Calculated properties

LAK on r²SCAN geometries gives an O atom (bonded to 3 In; 2.67 Å from the defect) at interstitial H (charge +1; as a hydroxyl; nearest metals In at 2.6 Å, Ga at 2.6 Å, Ga at 2.7 Å, In at 2.9 Å and In at 2.9 Å) in amorphous In-Ga oxide (In:Ga = 3:1) (remark: such values missed their lab check; a learned potential made the glass) a C_Q(¹⁷O) of 1.51 MHz.
DD-r²SCAN predicts that P on C's site next to interstitial H in 4H-SiC [P63mc] (on the hexagonal site of C, net spin 0 μB at charge +2 and 1 μB at charge +1, in a metastable form at charge +2) (remark: one charge is never the lowest (negative U); the pair isn't bound at some charges; such values missed their lab check) has a relaxation energy in charge state +2, from the equilibrium geometry of charge state +1 of 1.77 eV.
ωB97X-D3(BJ) gives the gas-phase proton-transfer reaction WF4I2 + HI → WF3I3 + HF a distance between the newly bonded W and I atoms in the first product of 2.60 Å, a Mayer bond order of the first product's new tungsten–iodine bond of 1.27, a Hirshfeld charge of W in the first product of 0.61 e, a newly formed H–F bond distance in product 2 of 0.93 Å and a Mayer bond order of the new H-F bond in the second product of 0.97.
ωB97M-V/SMD//B3LYP-D4 predicts that the aqueous cleavage of the Si-C bond of Si(OH)3-CH2F (a cluster model of a low-k film, as made or after a plasma) by acid hydrolysis with H3O⁺ (3 further explicit waters, etchant at 1 mol/L, associative path) (remark: this method missed its lab check; probably too high, as the hydronium must stay beside the bond) has a Gibbs free energy of association of the separated reactants into the reactant complex at 25 °C of 30.0 kJ/mol, a Gibbs free energy of the first transition state (Si-O bond formation) relative to the separated reactants at 25 °C of 61.4 kJ/mol, a G_rel of the intermediate (adduct, 25 °C, separated reactants as reference) of 54.2 kJ/mol, a relative Gibbs energy of TS2 at 25 °C (Si-C cleavage and 2 H transfers, separated reactants = 0) of 190.9 kJ/mol and a Gibbs free energy of the product complex relative to the separated reactants at 25 °C of -70.0 kJ/mol.
RPBE//rev-vdW-DF2 predicts that N(CH3)2 adsorbed on Al-terminated Al3Ta(110) precovered with 17.2 Al per nm² (1.4 nm² cell) (remark: the same calculation in rev-vdW-DF2 missed its lab check on clean surfaces) has an E_form (ref. CH4(g), NH3(g), H2(g)) of 1.77 eV and a change in adsorption energy relative to the clean surface (positive = weaker binding) of 0.14 eV.
RPBE on r²SCAN+rVV10 geometries predicts that the Pt(111)/wz-AlN(0001)/Pt(111) heterostructure under short-circuit conditions (8 cation planes thick, fcc Pt strained to fit the film, abrupt single-domain model, with 1 N added for each outermost cation at its top interface, polarized away from the top interface) (remark: the same calculation in HSE06 missed its lab check; an electrode reconstructed) has a φBn at the interface where P points from the electrode into the film of 3.59 eV, an electron Schottky barrier height with polarization pointing toward the interface of 3.07 eV, a depth of the valence-band maximum below the electrode Fermi level (P away from the interface) of 0.73 eV and a hole barrier height for polarization directed toward the interface of 1.25 eV.
r²SCAN molecular dynamics predicts that the recoil ejection of MoO from the surface of Mo(110), with half a layer of O in threefold hollows (2×1), then modified (added F: 7.2 per nm²) (kick along the outward normal to the group MoO as a whole with ligands that it shared with its neighbours, which has 10 Mo-Mo, 1 Mo-F, 1 Mo-O and 2 O-Mo bonds to the surface and whose Mo lies 1.42 Å below the highest atom, 1.12 nm² cell at 0 K) (remark: not checked against measurements) has an estimated outward kinetic energy Ek retained by MoF after ejection by a recoil of 15.35 eV of 1.53 eV.
r²SCAN+rVV10//rev-vdW-DF2 predicts that splitting of Hf(NH)F4* into HfF4* + NH* on the mixed hafnium/nitrogen-terminated HfN(100) surface (remark: the same calculation in rev-vdW-DF2 missed its lab check) has an activation energy from the adsorbed reactant of 2.50 eV.